Computed values

According to r2SCAN meta-GGA, BaSr3Zn2 (P4mm) has a room-temperature resistivity of 37.9 micro-ohm cm.
At the r2SCAN+rVV10 level, SnB2O3Cl2 (P31m) (remark: doubtful) shows a direction-averaged hole mass m_h (harmonic mean) of 1.198 m0.